Formula	Symmetry	System	Functional	Frequency of the lowest Γ-point optical mode (negative values denote imaginary frequencies) [cm⁻¹]
tetragonal intermetallic Nb5Fe	P4/mmm	+1.6% biaxial strain in the (001) plane	DFT-r2SCAN	60.87
PdCu2Al	F-43m	-	PET-OMat-S (machine-learned potential)	137.8